In$_4$AlAs$_2$Sb$_3$ (space group R3m, no. 160), (11$\bar{2}$0) facet, 9.0 Å film | PBE | VBM depth below vacuum 4.7 eV
CuSi$_2$P$_3$ (space group P3m1, no. 156), (11$\bar{2}$0) facet, 3.8 Å film | LDA | VBM depth below vacuum 5.3 eV